Computed values

r²SCAN predicts that the 12 O atoms (those within 4 Å of the defect) at an O vacancy holding one H (charge +1; as H on metal; the missing O was bonded to 3 Ga; nearest metals Ga at 1.9 Å, Ga at 2.1 Å, Ga at 2.3 Å, In at 3.0 Å and Ga at 3.4 Å) in amorphous indium-gallium oxide (1:5 In:Ga) (remark: not checked against measurements; a learned potential made the glass; without the cell's charged background, about 0.2 eV higher per unit of positive charge) has a mean O 1s binding energy shift in the initial-state approximation, relative to the same atoms without the defect of 0.23 eV. r²SCAN gives Cu on Ta's site in θ-TaN (space group P-6m2) (remark: not checked against measurements) a lowest principal elastic dipole moment (positive sign: defect expands the lattice) of -12.4 eV, a middle principal value of the elastic dipole tensor P_ij (positive = expands the crystal) of 0.2 eV and a largest principal value of the elastic dipole tensor (positive for lattice expansion) of 0.2 eV. HSE06 on r2SCAN geometries gives an O atom (bonded to 4 In; 2.98 Å from the defect) at interstitial H (charge -1; as H on metal; nearest metals In at 1.9 Å, In at 2.0 Å, In at 2.4 Å, Ga at 2.7 Å and Ga at 3.2 Å) in amorphous indium-gallium oxide (2:1 In:Ga) (remark: such values missed their lab check; a learned potential made the glass; usually not the lowest form at this charge) a NQCC C_Q for ¹⁷O of 3.04 MHz. LAK on r2SCAN geometries gives an O atom (bonded to 2 In, 1 Ga and 1 Zn; 2.95 Å from the defect) at an O vacancy holding one H (charge +1; as H on metal; the missing O was bonded to 2 In and 1 Ga; nearest metals Ga at 1.9 Å, In at 2.1 Å, In at 2.5 Å, Ga at 3.3 Å and In at 3.7 Å) in underdense amorphous InGaZnO4 of density 4.75 g/cm³ (remark: such values missed their lab check; a learned potential made the glass) a NQCC C_Q for ¹⁷O of 2.12 MHz. r2SCAN-D4//ωB97X-D3(BJ) predicts that the gas-phase dissociative ionization e⁻ + Sn(O)Me → SnO⁺ + CH3 + 2 e⁻ (remark: not checked against measurements) has a thermochemical threshold at 0 K of 10.21 eV. transition-state theory on rev-vdW-DF2//r2SCAN+rVV10 gives the reaction O-H* + Si2H6 → O-SiH3* + SiH4 (first ligand exchange) on α-cristobalite SiO2(101) with 4.9 single Si-OH groups per nm² (1.63 nm² surface cell) (remark: r2SCAN+rVV10 missed its lab check on barriers; a lower path may exist) a log₁₀ of the rate of crossing the barrier from the gas, per free site, in s⁻¹, at p = 1 Torr and T = 100 °C of -17.1, a log₁₀ of the rate of crossing the barrier from the gas, per free site, in s⁻¹, at p = 1 Torr and T = 200 °C of -13.2, a log₁₀ of the rate of crossing the barrier from the gas, per free site, in s⁻¹, at p = 1 Torr and T = 300 °C of -10.6, a log₁₀ of the rate of crossing the barrier from the gas, per free site, in s⁻¹, at p = 1 Torr and T = 400 °C of -8.8, a log10(k/s⁻¹) from the adsorbed state at 100 °C of -10.4 and a log10(k/s⁻¹) from the adsorbed state at 200 °C of -5.8. PBEsol ΔSCF on r2SCAN+rVV10 geometries predicts that a surface W atom (bonded to H and 10 W, and to C of the adsorbate; level with the adsorbate-free surface's top heavy atom; one of 3 alike) beside reacted Pt(MeCp)Me3 (split into C8H13Pt (on W) and CH3 (on W)) on bare W(110) (coverage 0.88 per nm²) (remark: its lab check passed, but had no case like this; other products may be lower) has an E_B(W 4f7/2) (E_F = 0, calibrated to one experimental line) of 31.21 eV and a binding energy offset of the tungsten 4f7/2 photoemission peak from the substrate's own peak of -0.18 eV. r2SCAN on HSE06 geometries gives the point defect Y(Hf) in monoclinic HfO2 (charge 0, spin 1/2, about C1 symmetry, nucleus: O with 2 Hf at 2.14 to 2.16 Å and 1 Y at 2.37 Å, with the most spin) (remark: a lower, rearranged state exists) a ¹⁷O nuclear quadrupole coupling e²Qq/h of -11.3 MHz and an atomic spin population (Voronoi partitioning) of 0.642 electrons. transition-state theory on r2SCAN+rVV10 gives the reaction HfCl4 → HfCl2* + Cl* + Cl* (in which further bonds part too) on bare tantalum(110) (1.23 nm² periodic slab, gas held at 10 Pa) (remark: this method missed its lab check on sticking probabilities; a higher saddle may lie on the way; other bonds change too) a lg(k_rev/s⁻¹), T = 250 °C of 8.7. B3LYP-D4/C-PCM with no outer waters predicts that [Zn(C2H5O7P2)(H2O)4]⁻(aq) (octahedral, singlet, ligand bound by 2 phosphoryl O, protonated at alcohol O and phosphoryl O; ligand, in any protonation state: 1-hydroxyethane-1,1-diphosphonate) has a shortest bond length from Zn to the ligand's phosphoryl O of 2.049 Å, a longest bond length from Zn to the ligand's phosphoryl O of 2.095 Å, a shortest Zn–O_w bond distance of 2.141 Å and a length of the longest zinc–water bond of 2.178 Å. PBEsol gives the D513 Ni2Al3(11-20) / 7 atomic planes of N-terminated rock-salt TiN(111) / D513 Ni2Al3(11-20) junction (layers given from bottom to top, coincidence supercell of 3:14:3 surface cells, strain ≤ 4.1%, close-packed directions rotated by 17° then 17° from one crystal to the next) (remark: the same calculation in r2SCAN missed its lab check; an idealized interface; a lower structure may exist) a work of adhesion between TiN and upper Ni2Al3 of 3.94 J/m^2. r2SCAN+rVV10//rev-vdW-DF2 predicts that SiClF2* → SiF2* + Cl* on Co/Si-terminated CoSi2(110) (remark: the same calculation in rev-vdW-DF2 missed its lab check; the saddle has no imaginary mode on a rigid slab) has an activation energy from the adsorbed reactant of 0.07 eV.